DFT results

Compound, Method, Remark, Result
BP(111)B (F-43m) deposited on BN(0001) (P6_3/mmc), r2SCAN+rVV10, -, work of separation 0.342 J/m^2; shortest interatomic distance across the interface 3.00 angstrom; interfacial dipole 0.431 eV
"ZnSe(110) (F-43m) deposited on Ca3WO6(001) (P2_1/c), coincidence cell 4", r2SCAN+rVV10, -, work of separation 1.05 J/m^2; shortest interatomic distance across the interface 1.92 angstrom; interfacial dipole 1.78 eV
Im-3m Nb(110) on Fm-3m LaP(100), r2SCAN+rVV10, this method failed a lab check: work of separation, work of separation 2.34 J/m^2
CaZnF4(112) (I4_1/a) deposited on CaF2(111) (Fm-3m), r2SCAN+rVV10, -, work of separation 1.20 J/m^2; shortest interatomic distance across the interface 2.01 angstrom; interfacial dipole 1.20 eV